Calculations on the 81 O atoms in amorphous In-Zn oxide (In:Zn = 1:3) (defect-free, quenched sample 1) with LAK on r2SCAN geometries (remark: such values missed their lab check; a learned potential made the glass) yield a mean size of the quadrupole coupling C_Q of ¹⁷O (over all) of 2.44 MHz, a mean size of the quadrupole coupling C_Q of ¹⁷O (over the 7 bonded to 3 metals) of 3.51 MHz and a mean size of the quadrupole coupling C_Q of ¹⁷O (over the 73 bonded to 4 metals) of 2.35 MHz.

Calculations on the 96 O atoms in amorphous In-Ga-Zn oxide (In:Ga:Zn = 4:2:3) (defect-free, quenched sample 6) with r2SCAN (remark: such values missed their lab check; a learned potential made the glass) yield a mean size of the quadrupole coupling C_Q of ¹⁷O (over all) of 3.50 MHz, a mean size of the quadrupole coupling C_Q of ¹⁷O (over the 46 bonded to 3 metals) of 4.69 MHz and a mean size of the quadrupole coupling C_Q of ¹⁷O (over the 49 bonded to 4 metals) of 2.40 MHz.

Calculations on the 96 O atoms in amorphous In-Ga-Zn-O (In:Ga:Zn = 5:1:3) (quenched structure 3, no defects) with r2SCAN with semicore states (remark: such values missed their lab check; a learned potential made the glass) yield a mean size of the quadrupole coupling C_Q of ¹⁷O (over all) of 2.91 MHz, a mean size of the quadrupole coupling C_Q of ¹⁷O (over the 31 bonded to 3 metals) of 4.28 MHz and a mean size of the quadrupole coupling C_Q of ¹⁷O (over the 65 bonded to 4 metals) of 2.25 MHz.

With r2SCAN with semicore states, we obtain for amorphous In2O3 (defect-free) (remark: such values missed their lab check; a learned potential made the glass) a mean size of the quadrupole coupling C_Q of ¹⁷O (mean over 4 quenched samples) of 3.09 MHz, a mean size of the quadrupole coupling C_Q of ¹⁷O (lowest of 4 quenched samples) of 2.92 MHz, a mean size of the quadrupole coupling C_Q of ¹⁷O (highest of 4 quenched samples) of 3.30 MHz and a scatter (1σ) of the mean size of the quadrupole coupling C_Q of ¹⁷O (over 4 quenched samples) of 0.16 MHz.

Calculations on the 96 O atoms in amorphous InGaZnO4 of low density (5.53 g/cm³) (defect-free, quenched sample 3) with r2SCAN (remark: such values missed their lab check; a learned potential made the glass) yield a mean size of the quadrupole coupling C_Q of ¹⁷O (over all) of 3.93 MHz, a mean size of the quadrupole coupling C_Q of ¹⁷O (over the 54 bonded to 3 metals) of 4.89 MHz and a mean size of the quadrupole coupling C_Q of ¹⁷O (over the 40 bonded to 4 metals) of 2.65 MHz.

Calculations on the 99 O atoms in amorphous In-Ga-Zn oxide (In:Ga:Zn = 1:2:1) (defect-free, quenched sample 1) with r2SCAN with semicore states (remark: such values missed their lab check; a learned potential made the glass) yield a mean size of the quadrupole coupling C_Q of ¹⁷O (over all) of 3.99 MHz, a mean size of the quadrupole coupling C_Q of ¹⁷O (over the 57 bonded to 3 metals) of 5.00 MHz and a mean size of the quadrupole coupling C_Q of ¹⁷O (over the 42 bonded to 4 metals) of 2.63 MHz.

Calculations on the 90 O atoms in amorphous In-Ga-Zn-O (In:Ga:Zn = 1:1:2) (quenched structure 4, no defects) with HSE06 on r2SCAN geometries (remark: such values missed their lab check; a learned potential made the glass) yield a mean size of the quadrupole coupling C_Q of ¹⁷O (over all) of 3.69 MHz, a mean size of the quadrupole coupling C_Q of ¹⁷O (over the 37 bonded to 3 metals) of 4.72 MHz and a mean size of the quadrupole coupling C_Q of ¹⁷O (over the 53 bonded to 4 metals) of 2.97 MHz.

Calculations on the 98 O atoms in amorphous In-Ga-Zn oxide (In:Ga:Zn = 3:1:1) (defect-free, quenched sample 4) with r2SCAN (remark: such values missed their lab check; a learned potential made the glass) yield a mean size of the quadrupole coupling C_Q of ¹⁷O (over all) of 3.34 MHz, a mean size of the quadrupole coupling C_Q of ¹⁷O (over the 42 bonded to 3 metals) of 4.41 MHz and a mean size of the quadrupole coupling C_Q of ¹⁷O (over the 56 bonded to 4 metals) of 2.53 MHz.